## InGaZnO4 with an amorphous structure, H atom (neighbours In at 1.78 Å (which has 4 O), In at 1.97 Å (4 O); nearest O at 2.46 and 2.54 Å) at an O vacancy holding one H (charge -1; as H on metal; the missing O was bonded to 2 In and 1 Zn; nearest metals In at 2.0 Å, In at 2.1 Å, Zn at 2.4 Å, Ga at 2.8 Å and Ga at 2.9 Å)
HSE06 on r2SCAN geometries results
remark: such values missed their lab check, which had only other elements; a learned potential made the glass; metals trap two of the electrons, and in HSE06 such forms are almost never as stable as charge +1
quadrupole coupling C_Q of ²H: 0.074 MHz
field-gradient asymmetry η: 0.16